DFT results

* wurtzite AlN with Mg on 8.33% of the cation sites and Ge on 8.33% of the cation sites, stress-free, one quasi-random Al40Mg4Ge4N48 cell: DFT-HSE06 (remark: the same calculation in r2SCAN+rVV10 missed its lab check) optical permittivity perpendicular to c 4.23, optical permittivity along c 4.41
* zinc-blende BP (space group F-43m), Sb on B's site, neutral: HSE06 (partly with r²SCAN force constants) + T-matrix (remark: not checked against measurements; rough, as its electronic state depends on the k-points) resonant phonon-scattering frequency 2.3 THz
* B2 RhTi: DFT-r2SCAN (remark: not checked against measurements; the phonons aren't converged; the lattice has imaginary phonons at 295 K in one or more functionals) product ρλ of resistivity and mean free path (constant mean free path) 5.36 ×10⁻¹⁶ Ω m²
* calcium-doped wurtzite ZnO (41.7% of cation sites), stress-free, one quasi-random Zn28Ca20O48 cell: DFT (LDA) (remark: not checked against measurements) lattice constant a 3.456 Å, lattice constant c 5.045 Å
* TiN(100) (clean surface), reaction butanal → C4H8O* (in which its C bonds to the surface's N), 1.16 nm² cell: rev-vdW-DF2//r²SCAN+rVV10 (remark: r2SCAN+rVV10 missed its lab check on barriers; the path was followed in a higher electronic state) activation barrier (from the adsorbed state) 0.59 eV, transition-state energy (relative to the separated reactants) -0.60 eV
* GaAs (space group F4̄3m), selenium on an arsenic site at a coherent twin boundary (CTB) on (111), a rotation twin, charge +1: PBEsol on rescaled r²SCAN geometries (VASP) (remark: not checked against measurements; uncertain by about 0.005 eV from the potential step across the fault) segregation energy (on the site nearest the fault plane, negative if bound, from the side of the polar fault on which the guest's energy is lower) -0.026 eV
* Ru(0001)-p(2×2)-O (θ = 1/4, hcp sites), Cl atom (in ClHSi; bonded to Si, and to Ru of the surface) of reacted SiH3Cl (split into ClHSi (on O and Ru) and 2 × H (on Ru)), coverage 0.99 per nm²: r²SCAN ΔSCF on r²SCAN+rVV10 geometries (remark: its lab check passed, but had no case like this; other products may be lower) core-level Cl 2p3/2 binding energy (from the Fermi level, calibrated to one measured line) 198.94 eV
* Si→Al substitution (Si in place of Al) at the Σ3 (112)[11̄0] symmetric tilt GB in CsCl-structure IrAl, one solute atom per 0.88 nm²: DFT-PBEsol (remark: not checked against measurements) Rice-Wang change in the work of separation per solute atom (negative if embrittling) (solute at its most stable site on either fracture surface) -0.83 eV